First-principles data

MACE-MPA-0 (machine-learned potential) run on TiMnFePt (F-43m), V_Mn×, pure-element reservoirs, 32-atom supercell finished: formation enthalpy = 1.66 eV
r²SCAN run on NaCoNi2O6(100) slab (C2/m), slab thickness = 9.3 Å finished: electron affinity = 6.39 eV